transition-state theory on HSE06-D3(BJ)//r2SCAN+rVV10 run on Si(100)-(2×1), with one F on each dimer atom, etch step (*Si)SiF3 + HCl(g) → *SiH + SiClF3(g) (HCl breaking the last Si-Si back bond; once the site has reacted with 2 F2), 1.18 nm² cell (remark: r2SCAN+rVV10 missed its lab check on barriers) finished: log10(r/s⁻¹) for barrier crossing per vacant site from the gas at 1 Torr and 25 °C = -25.5, log10(r/s⁻¹) for barrier crossing per vacant site from the gas at 1 Torr and 250 °C = -13.4, log10(r/s⁻¹) for barrier crossing per vacant site from the gas at 1 Torr and 600 °C = -6.8, log10 of the elementary-step rate constant in s⁻¹ from the adsorbed state at T = 25 °C = -18.6
transition-state theory on rev-vdW-DF2//r2SCAN+rVV10 run on α-quartz SiO2(0001) with 9.7 geminal silanols per nm², etch step (*O)2Si(OH)2 + HF(g) → (*O)SiF(OH)2 + *OH (HF breaking the Si-O back bond, with a neighbouring group of the surface as the proton's relay), 1.44 nm² cell (remark: r2SCAN+rVV10 missed its lab check on barriers; a higher saddle may lie on the way) finished: log10(rate/s⁻¹) per free site, from the gas at 1 Torr and 25 °C = -18.5, log10(rate/s⁻¹) per free site, from the gas at 1 Torr and 250 °C = -9.8, log10(rate/s⁻¹) per free site, from the gas at 1 Torr and 600 °C = -5.1, log10 k_ads→TS (s⁻¹) at 25 °C, adsorbed state as reactant = -17.0, log10 k_ads→TS (s⁻¹) at 250 °C, adsorbed state as reactant = -4.6, log10 k_ads→TS (s⁻¹) at 600 °C, adsorbed state as reactant = 2.1